Calculated properties

According to r²SCAN+rVV10, the etch step (*O)2SiF2 + MeOH(g) → (*O)SiF2(OCH3) + *OH (MeOH breaking the Si-O back bond) on hydroxylated α-quartz SiO$_2$(0001) (9.7 geminal silanols/nm²) (1.44 nm² cell) has a length of the new Si-O bond in the product of 1.62 Å and a length of the new O-H bond in the product of 0.97 Å.

According to r²SCAN+rVV10, the reaction O-H* + SiMe3(NMe2) → O-SiMe3* + HNMe2 (first ligand exchange) on hydroxylated monoclinic HfO2(-111), with 2.3 terminal OH, 2.3 bridging OH and 2.3 H2O per nm² (1.31 nm² cell) has a length of the new Si-O bond in the product of 1.67 Å.

According to r²SCAN+rVV10, the etch step (*Si)GeH(OH)2 → *Si(OH) + GeH(OH)(g) (GeH(OH) leaving) on Si(111):H (1 H per top Si) (1.15 nm² cell) has a length of the new Si-O bond in the product of 1.66 Å.

According to r²SCAN+rVV10, the etch step (*N)2(*NH)SiF + H2O(g) → (*N)2SiF(OH)···*NH2 (H2O adding across the Si-N back bond (to *NH)) on β-Si3N4(0001) with 6.0 NH2 and 6.0 NH per nm² (1.50 nm² cell) has a length of the new Si-O bond in the product of 1.73 Å and a length of the new N-H bond in the product of 1.02 Å.

At the r²SCAN+rVV10 level, the etch step (*Ge)2(*GeH)SiH + H2O(g) → (*Ge)2SiH(OH) + *GeH2 (H2O breaking the Si-Ge dimer bond) on Si0.5Ge0.5(100)-(2×1), with one H on each dimer atom (at a site where one Si atom starts bonded to H at 1.49, Ge at 2.38, Ge at 2.39, Ge at 2.44 Å, 1.22 nm² cell) (remark: one random arrangement of the alloy) shows a length of the new Si-O bond in the product of 1.65 Å and a length of the new Ge-H bond in the product of 1.53 Å.